First-principles data

strained cells' levels (r²SCAN, without spin-orbit coupling) gives defect chalcopyrite zinc indium telluride an electrons' deformation potential of 3.9 eV.

strained cells' levels (r²SCAN, without spin-orbit coupling) gives GaZnAgS3 (No. 8) an electrons' deformation potential of 5.9 eV.

strained cells' levels (r²SCAN, without spin-orbit coupling) gives chalcopyrite MgSiP2 (I-42d) an electrons' deformation potential of 3.9 eV.

strained cells' levels (r²SCAN, without spin-orbit coupling) predicts that U2V2O11 (P21/c) has an electrons' deformation potential of 1.5 eV.

strained cells' levels (r²SCAN, without spin-orbit coupling) gives In4Sb2S9 (No. 165) an electrons' deformation potential of 2.7 eV.

strained cells' levels (r²SCAN, without spin-orbit coupling) gives GaBe2AgTe4 (No. 121) an electrons' deformation potential of 0.5 eV.

strained cells' levels (r²SCAN, without spin-orbit coupling) predicts that chalcopyrite cadmium silicon arsenide has an electrons' deformation potential of 8.0 eV.

strained cells' levels (r²SCAN, without spin-orbit coupling) gives GaAl4Sb5 (Imm2) an electrons' deformation potential of 3.1 eV.